First-principles data

According to PET-OMat-S (machine-learned potential), NiAg4Al5 (space group P3m1) has an isotropic shear modulus μ (Hill approximation) of 10.15 GPa, a modulus of elasticity (Hill average) of 29.38 GPa, an elastic constant C11 of 120.8 GPa, an elastic constant C12 of 73.92 GPa, an elastic constant C13 of 72.40 GPa and an elastic constant C33 of 164.7 GPa. According to rVV10, Fe₄MnV₅ (space group P4/mmm) (remark: without LO-TO splitting) has a highest phonon wavenumber at q = 0 (without LO–TO splitting) of 316 1/cm.